Calculated properties

We ran PBEsol on the band of the Al-O stretch of O bonded to Al and Hf (one mode per cell) at the reacting site after the step HfCl3* → HfCl2* + Cl* (earlier: HfCl4 dissociates at its bond to Cl) on adsorbate-free α-Al2O3(0001) (slab model with a cell area of 1.4 nm²) (remark: not checked against measurements; other bonds also changed, which the equation doesn't show; the product may have lower forms; less sure, as it couples to atoms that were held) and found that its per-cell infrared absorption intensity for light polarized normal to the surface is 59 km/mol.